Calculated properties

[r²SCAN] IrCu2Zn (space group P4/mmm): absorption cross section per unit volume of a small sphere in water from 400 to 700 nm = 16 μm²/μm³, absorption cross section per unit volume of a small sphere in water from 700 to 1350 nm = 5.3 μm²/μm³